crystal & symmetry & case & method & remark & result \\
\hline
ZnCN2 (zinc cyanamide) & I-42d, No. 122 & (110) facet, 9.3 Å thin film & HSE06 hybrid DFT & - & ionization energy 6.94 eV \\
Chevrel-phase Mo6BiSe8 & - & tungsten dopant on a molybdenum site, substituted fraction x = 1/12 & MS-PBEl & doubtful: it includes the strain energy of another functional's geometry & substitution energy 0.56 eV \\